Simulation summary

At the MACE-MPA-0 (machine-learned potential) level, ordered Pt3In0.5Al0.5 in P4/mmm shows a formation energy of -0.54 eV/atom.
At the PET-OMat-S (machine-learned potential) level, Y2Cu2Cd in Immm shows an incompressibility of 70 GPa.
According to r²SCAN-L, In4BPSb4 in R3m (remark: doubtful: it includes the strain energy of another functional's geometry) has a formation energy of 0.19 eV/atom.
According to B1WC, Cs3Na2Cl3IBr in I-4m2 has a computed minimum direct band gap of 4.713 eV.
According to r²SCAN, VRh7 in P-6m2 has an atomic volume of 13.6 A^3/atom.
At the r²SCAN+D3(BJ) level, RbPaF6 in Cmme (at 7.5 gigapascals) (remark: doubtful) shows an electron band mass of 6.11 m0.
According to HSE, Ta3TiC2Pb2 in P3m1 has an atomic volume of 16.0 A^3/atom.
At the GFN1-xTB (tight binding) level, Ag7Ge in Fm-3m (+1% biaxial strain in the (001) plane) shows a strain energy of 0.342 meV/atom and an average of the two in-plane principal stresses (tension taken as positive) of 0.398 GPa.
At the AM05 level, CsRbSrH4 in Cmcm shows a lowest zone-center optical phonon frequency (negative if imaginary) of -89.90 1/cm.
At the r²SCAN level, TiSi in Cmmm shows a density of electronic states g(E) within roughly 0.2 eV on either side of the Fermi level of 0.512 states/eV per atom and a mean magnitude of the group velocity on the Fermi surface of 4.607 10⁵ m/s.
At the HISS+SOC level, Sr2LiAgP2 in Pmm2 shows an atomic volume of 23.0 A^3/atom.
According to GGA-PBEsol, KOsO3 in Pm-3m has an incompressibility of 217 GPa.